Calculations on the self-trapped-hole peroxide state (q = +2) in amorphous InGaZnO₄ (localized within a few Å of an O site at the valence band maximum, originally coordinated by one Ga (1.79 Å) and two Zn (1.90, 2.05 Å)) with DD-PBE0 (remark: a learned potential made the glass; not checked against measurements, and a related check on crystals missed; one site in one model) yield a (2+/0) defect level below the bottom of the conduction band of 2.01 eV and a (2+/0) defect level above the top of the valence band of 1.32 eV.